Calculated properties

Q: What does TASK on r2SCAN geometries give for GaAs (F-43m) with Sn on 6.25% of the As sites (1.4×10²¹ cm⁻³) (periodic array of neutral dopants, at the undoped r2SCAN lattice, no spin-orbit coupling) (remark: not checked against measurements)?
A: The Fermi level position below the valence band maximum is 0.291 eV and the Fermi level position below the conduction band minimum is 1.610 eV.

Task: estimate the r2SCAN+rVV10 result for hydroxylated monoclinic ZrO₂ (001) slab, 7.5 bridging OH per nm², 1.9 OH per nm² replaced by Br (1.07 nm² cell).
Answer: modification-induced vacuum level shift, measured against the potential deep inside the slab 0.62 eV

Q: What does r2SCAN give for a silicon vacancy close to the Si(111)/Si₃N₄ interface (7.0 Å into the Si from interface 1, at a site bonded to 4 Si, Fermi level at the VBM of Si, against Si) (remark: one site in one model; a nearby site is lower; a lower state of another sort isn't counted; not converged with the cell's size; not checked against measurements)?
A: The formation energy (q = -2) is 5.31 eV.

Q: What does ωB97M-V//ωB97X-D3(BJ) give for the gas-phase oxidative addition Rh(C2H4)Cp + PH3 → RhH(C2H4)(PH2)Cp (remark: this method missed its lab check on transition metals' reaction enthalpies)?
A: The H(products) − H(reactants) at 298 K is -122.6 kJ mol⁻¹, the Gibbs free energy of reaction at 100 °C and 1 bar is -65.0 kJ mol⁻¹, the Gibbs free energy of reaction at 200 °C and 1 bar is -49.5 kJ mol⁻¹, the Gibbs free energy of reaction at 300 °C and 1 bar is -34.1 kJ mol⁻¹ and the Gibbs free energy of reaction at 400 °C and 1 bar is -18.9 kJ mol⁻¹.

Q: What does PBEsol on HSE06 geometries give for the point defect Ni_B in c-boron nitride (charge 0, spin 3/2, about Td symmetry)?
A: The summed spin population Σρ(B) is 0.12 electrons, the summed spin population Σρ(N) is 1.31 electrons and the summed spin population Σρ(Ni) is 1.56 electrons.

Q: What does rev-vdW-DF2//r2SCAN+rVV10 give for the reaction Si-H* + SiCl4 → Si-SiCl3* + HCl (ligand exchange on a hydrogen-ended surface) on Si₀.₅Ge₀.₅(100)-(2×1) slab whose dimer atoms each carry one H (1.22 nm² cell) (remark: not checked against measurements; one random arrangement of the alloy)?
A: The E_ads before reaction (negative = bound) is -0.30 eV, the reaction energy ΔE, separated reactants → separated products is 0.35 eV, the reaction energy to the adsorbed product state, referenced to the separated reactants, before desorption is 0.18 eV and the desorption energy of the gaseous product is 0.18 eV.

Q: What does PBEsol on r2SCAN geometries give for vacancy-mediated migration of In in Mo₃Si (trimolybdenum silicide) [Pm3̄n, no. 223] (on Mo's site, paired with a vacancy of Mo) (remark: the same calculation in r2SCAN missed its lab check; an upper bound)?
A: The activation energy of diffusion at a fixed vacancy concentration is 1.82 eV.

Q: What does harmonic transition-state theory on r2SCAN+rVV10//rev-vdW-DF2 give for the reaction Ni(acac)2* → Ni(CH3C(O)CHC(CH2)O)(acac)* + H* on Ni/Si-terminated NiSi(010) (axes b < a < c) (acac: acetylacetonate) (remark: the same calculation in rev-vdW-DF2 missed its lab check on barriers; the barrier may be far too high, as the path may not begin at the reactant's lowest pose)?
A: The log10(kf/s⁻¹) at 200 °C is 3.1, the log10(kf/s⁻¹) at 300 °C is 4.9, the log10(kf/s⁻¹) at 400 °C is 6.2, the 300 °C reverse rate constant per site at unit coverages, log10(k/s⁻¹) is -2.3 and the log₁₀ of the surface reaction probability per collision from the gas phase at 300 °C is 0.0.

Q: What does PBEsol with a finer k-mesh on r2SCAN+rVV10 geometries give for a shorted capacitor of polar (Pca21) Hf0.5Zr0.5O2 (001) between O-ended RuO2(100) electrodes (8 cation planes thick, ordered alloy, rutile RuO2 strained to fit the film, abrupt single-domain model, polarization counted from cubic fluorite, with 1/2 N added for each outermost cation at its top interface, polarized toward the top interface) (remark: not checked against measurements; an energy is sensitive to spin; the reference film became distorted at an interface; includes any change in the interface's reconstruction)?
A: The formation energy with respect to the stoichiometric interface and N₂ at 0 K, without corrections is 1.24 eV per N added.

Q: What does optB86b-vdW give for a parallel PtS₂-on-HfS₂ heterobilayer sliding from the AbC AbC to the AbC BcA configuration (sites lettered from the bottom, anions in capitals, strained to a common lattice) (remark: not checked against measurements)?
A: The τ_max for interlayer sliding out of AbC AbC stacking is 641 MPa.

Task: estimate the RPBE//r2SCAN+rVV10 result for the reaction CCl4(g) → CCl3* + Cl* (dissociative adsorption; CCl3 goes to the Sb atom and Cl to the Ga atom) at two bonded surface atoms (bare Ga and bare Sb) on clean GaSb(110) surface (1.58 nm² cell) (remark: not checked against measurements).
Answer: E_ads before reaction (negative = bound) 0.29 eV and ΔE_rxn from the separated reactants to the product -0.95 eV

Task: estimate the binary-encounter-Bethe (BEB) theory on G0W0 levels//ωB97X-D3(BJ) result for gaseous Te(OH)(OMe) (name: hydroxo(methoxo)tellurium) (remark: not checked against measurements).
Answer: electron impact energy at maximum σ_ion 73 eV